Simulation summary

Q: What does r2SCAN give for Eu₂YbCoC₄ (C2/m)?
A: The heat of formation is -0.2 eV/atom.

Task: estimate the r2SCAN result for LaRuAl5 (P4/mmm).
Answer: heat of formation -0.5 eV/atom

Task: estimate the r2SCAN+rVV10 result for BaAg2SnSb2 (P-3m1).
Answer: heat of formation -0.4 eV/atom

Q: What does r2SCAN+rVV10 give for VSe₂ (C2/m)?
A: The heat of formation is -0.8 eV/atom.

Q: What does r2SCAN+rVV10 give for C₉H₁₆O₃ (P2₁)?
A: The heat of formation is -0.3 eV/atom.

Q: What does r2SCAN give for CrMnB₄ (P6/mmm)?
A: The heat of formation is -0.3 eV/atom.

Q: What does r2SCAN give for Ni₄Pd₄Cu₅ (I4/m)?
A: The heat of formation is 0.0 eV/atom.

Task: estimate the r2SCAN result for CuCoSe₄ (P2/m).
Answer: heat of formation -0.2 eV/atom

Task: estimate the r2SCAN result for K₂CdSi (Cmcm).
Answer: heat of formation -0.1 eV/atom

Task: estimate the r2SCAN result for NbCoIrGa (F4̄3m).
Answer: heat of formation -0.5 eV/atom

Q: What does r2SCAN+rVV10 give for C₁₂H₈P₈ (P1̄)?
A: The heat of formation is 0.1 eV/atom.

Q: What does r2SCAN give for Sr₂La₆Cu₃IrO₁₆ (C2/m)?
A: The heat of formation is -2.7 eV/atom.